Within r2SCAN+rVV10, the etch step (*Si)(*SiH)2SiH + NF2(g) → (*Si)(*SiH)2Si• + NHF2(g) (NF2• taking H) on Si(110):H (1 H per top Si) (computational cell spanning 1.25 nm² in the surface plane) is found to have a N-H distance at the transition state (a bond that the reaction forms) of 1.37 Å, a silicon–hydrogen separation in the transition state for the bond that breaks of 1.70 Å and a lower bound on the imaginary frequency of the transition state of 1290 cm⁻¹.